Simulation summary

When an O dopant on a N site (O_N) (site 1 of 6) in ordered In0.625Al0.375N (Pm, monoclinic) (1 in 16) is calculated with DFT (PBEsol), the substitution energy is -2.12 eV.

When a Nb dopant on a Ti site (Nb_Ti) in C11b Ti2Pd (1 in 18) is calculated with DFT (PBEsol), the substitution energy is 0.60 eV.

We ran SOGGA on a Ta dopant on a Nb site (Ta_Nb) in Nb1 Pt1 Ru2 (P4/mmm, tetragonal) (1 in 8) (remark: doubtful: it includes the strain energy of another functional's geometry) and found that its substitution energy is -0.21 eV.

We ran HSE06+D3(BJ) on As substituting for S (site 5 of 7) in HfSn3S7Se (Cm) (1 in 14) (remark: doubtful: it includes the strain energy of another functional's geometry) and found that its substitution energy is 2.41 eV.

When an In dopant on a Ga site (In_Ga) (site 2 of 6) in As5 Ga6 Sb1 (Pm, monoclinic) (1 in 24) is calculated with PBEsol+D3(BJ) (remark: doubtful: it includes the strain energy of another functional's geometry), the substitution energy is 0.31 eV.

When a Si dopant on a C site (Si_C) (site 2 of 2) in C3 N1 (Cmmm, orthorhombic) (1 in 24) is calculated with rVV10, the substitution energy is 3.97 eV.

We ran hybrid DFT (HSE06) on Li substituting for Mg (site 1 of 3) in Mg3Cd3S4Te2 (Cm) (1 in 9) (remark: doubtful) and found that its substitution energy is 1.25 eV.

We ran DFT (PBEsol) on Zn substituting for In in Sc4InSe6 (P21/m) (1 in 4) (remark: doubtful: a label or description may not fit the structure that was computed) and found that its substitution energy is 0.18 eV.

We ran hybrid DFT (HSE06) on a Cl dopant on a Br site (Cl_Br) (next to 1 Fe) in Br5 Cs3 Fe1 (I4/mcm, tetragonal) (1 in 20) and found that its substitution energy is -0.36 eV.

When an Ag dopant on a Pd site (Ag_Pd) in Ga2 Mg1 Pd4 Sc1 (P4/mmm, tetragonal) (1 in 16) is calculated with DFT (r2SCAN), the substitution energy is 1.25 eV.

When Sc substituting for Zn in ilmenite-type ZnSnO3 (R-3) (1 in 8) is calculated with r²SCAN+rVV10, the substitution energy is -4.17 eV.

When a Ga dopant on a Ge site (Ga_Ge) (site 7 of 9) in ordered Sn0.25Ge0.5625Si0.1875 (P1, triclinic) (1 in 18) is calculated with hybrid DFT (HSE06), the substitution energy is 0.24 eV.

When Se substituting for O (site 2 of 3) in Ba2Sc2O5 (Pbam) (1 in 20) is calculated with hybrid DFT (HSE06), the substitution energy is 3.96 eV.

When a Mn dopant on a Cu site (Mn_Cu) in Cu1 La2 Pd2 (C2/m, monoclinic) (1 in 6) is calculated with hybrid DFT (HSE06) (remark: doubtful: it includes the strain energy of another functional's geometry), the substitution energy is 0.04 eV.

We ran DFT (r2SCAN) on a Fe dopant on an Al site (Fe_Al) in Al4 Ir1 Si2 Y1 (P4/mmm, tetragonal) (1 in 16) and found that its substitution energy is 0.33 eV.

When a Co dopant on a Sn site (Co_Sn) in Cu2 Hg1 Sn1 Te4 (I-42m, tetragonal) (1 in 4) is calculated with MACE-MPA-0 (machine-learned potential), the substitution energy is 1.07 eV.

We ran DFT (PBEsol) on a S dopant on a Se site (S_Se) (site 2 of 3) in Hg1 Se3 Te3 Zn5 (P3m1, trigonal) (1 in 12) and found that its substitution energy is -0.09 eV.

When a Na dopant on an In site (Na_In) in fluorite-type PtIn2 (1 in 16) is calculated with WC (remark: doubtful: it includes the strain energy of another functional's geometry), the substitution energy is 0.56 eV.

We ran hybrid DFT (HSE06) on a Ge dopant on an As site (Ge_As) in As1 Na1 Rb2 (P6_3/mmc, hexagonal) (1 in 8) (remark: doubtful: it includes the strain energy of another functional's geometry) and found that its substitution energy is 2.12 eV.

When a Ge dopant on an As site (Ge_As) (6-fold site) in tungsten diarsenide (C2/m, monoclinic) (1 in 24) is calculated with OFR2 (remark: doubtful: it includes the strain energy of another functional's geometry), the substitution energy is -0.10 eV.

When an Al dopant on a Zn site (Al_Zn) (site 4 of 5) in zinc monoxide (P3m1, trigonal) (1 in 15) is calculated with SG4 (remark: doubtful: it includes the strain energy of another functional's geometry), the substitution energy is -2.83 eV.

We ran PET-OMat-S (machine-learned potential) on Fe substituting for Ni (next to 9 Ni and 3 Pt) in Pt3Ni5 (C2/m) (1 in 15) and found that its substitution energy is -0.48 eV.

We ran DFT (PBEsol) on a W dopant on a Ti site (W_Ti) in Co1 Ir1 Sc1 Ti1 (F-43m, cubic) (1 in 8) and found that its substitution energy is 1.96 eV.

We ran PET-OMAD-S (machine-learned potential) on a Hf dopant on a Pt site (Hf_Pt) in 1T-platinum ditelluride (1 in 9) and found that its substitution energy is 0.08 eV.

When As substituting for N (next to 2 Ga and 2 In) in In2Ga2AlN5 (Cm) (1 in 25) is calculated with hybrid DFT (HSE06), the substitution energy is 2.41 eV.

When a Hg dopant on a Na site (Hg_Na) in Na1 O2 Tl1 (P6_3/mmc, hexagonal) (1 in 8) is calculated with DFT (PBEsol), the substitution energy is 2.53 eV.

When a S dopant on a Se site (S_Se) (site 1 of 3) in Cd5 Hg1 Se3 Te3 (P3m1, trigonal) (1 in 9) is calculated with hybrid DFT (HSE06) (remark: doubtful: it includes the strain energy of another functional's geometry), the substitution energy is 0.15 eV.

When a K dopant on a Ba site (K_Ba) in Ba1 Se3 Ta1 (P6_3/mmc, hexagonal) (1 in 6) is calculated with BEEF-vdW (remark: doubtful: it includes the strain energy of another functional's geometry), the substitution energy is 1.41 eV.

We ran hybrid DFT (HSE06) on a Bi dopant on a Mo site (Bi_Mo) in Hf1 Mo1 O4 (I4_1/amd, tetragonal) (1 in 4) (remark: doubtful: it includes the strain energy of another functional's geometry) and found that its substitution energy is 3.70 eV.

When a P dopant on a S site (P_S) (site 1 of 4) in Mo3 S4 Se4 Ti1 (P3m1, trigonal) (1 in 16) is calculated with HSE06+D3(BJ), the substitution energy is 1.79 eV.

When a vanadium dopant on a Mo site (next to 3 S and 3 Se) in Mo2 S3 Se3 W1 (P3m1, trigonal) (1 in 8) is calculated with rVV10, the substitution energy is -0.07 eV.

We ran DFT (PBEsol) on Se substituting for S (next to 1 Cu and 2 Pt) in CuPtBiS3 (P212121) (1 in 24) and found that its substitution energy is 0.35 eV.